{"compound": "gas-phase dissociation WO2(NMe2)⁺ → WO2⁺ + NMe2", "method": "ωB97M-V//ωB97X-D3(BJ)", "remark": "not checked against measurements", "ΔE of dissociation at 0 K [eV]": 4.89}
{"compound": "F on Se's site in free-standing monolayer 2H-MoSe2", "method": "HSE06 hybrid DFT", "remark": "a charge is only barely stable", "highest stable charge state [e]": 1, "stable charge state, min. [e]": -1}
{"compound": "gaseous boron tribromide (BBr3)", "system": "Br atom (bonded to B; one of 3 alike), molecule in isolation", "method": "r2SCAN+rVV10", "bromine–boron bond length [angstrom]": 1.90}
{"compound": "Mo_4 on bare Si(100)-p(2×2) with tilted (buckled) dimers", "system": "lowest-energy structure found, unreacted with the surface", "method": "r2SCAN+rVV10", "remark": "this method missed its lab check; an atom lies within the surface; may include a change of the surface itself; a much lower form may have been missed; rests on an intact structure that is metastable against reacting with the surface", "adatom detachment energy (one atom, final state an isolated adatom) [eV]": 1.29}
{"compound": "P21/c monoclinic phase of HfO₂ with Ti dopants occupying 3.12% of cation sites", "system": "zero pressure, one Hf₃₁TiO₆₄ SQS", "method": "r2SCAN meta-GGA", "remark": "not checked against measurements", "energy above the polar orthorhombic phase (Pca2_1) [meV per formula unit]": -63.4}
{"compound": "sinoite (Si₂N₂O)", "system": "Hᵢ center, charge 0, spin 1/2, about Cs symmetry, nucleus: O with 2 Si at 1.62 Å, 2.34 Å from the atom with the most spin", "method": "HSE06 hybrid DFT", "remark": "this charge is never the stable one", "¹⁷O A_iso [MHz]": -22.4, "¹⁷O axial hyperfine parameter b with A∥ = a + 2b [MHz]": -5.30, "e²qQ/h for ¹⁷O [MHz]": -5.42, "electric field gradient asymmetry parameter": 0.14, "integrated spin magnetization in the atom's Voronoi volume [electrons]": 0.029, "s-orbital spin population in the atom's PAW sphere [electrons]": 0.003}
{"compound": "H/β-Si₃N₄(10-10) (4.5 NH₂ nm⁻², 4.5 NH nm⁻²)", "system": "0.76/nm² coverage", "method": "rev-vdW-DF2//r2SCAN+rVV10", "remark": "not checked against measurements; a self-trapped state could be lower", "E_ads (negative for stable adsorption) [eV]": -0.82, "Ead referenced to 0.5 H₂ [eV]": 1.61}
{"compound": "gaseous POF2", "system": "name: difluorooxophosphorus", "method": "binary-encounter-Bethe (BEB) theory on Hartree-Fock orbitals with an ωB97M-V threshold", "remark": "not checked against measurements", "kiz (Maxwellian, Te = 2 eV) [m³/s]": 2.8e-17, "kiz (Maxwellian, Te = 3 eV) [m³/s]": 3.3e-16, "kiz (Maxwellian, Te = 5 eV) [m³/s]": 3.1e-15, "kiz (Maxwellian, Te = 10 eV) [m³/s]": 2.3e-14}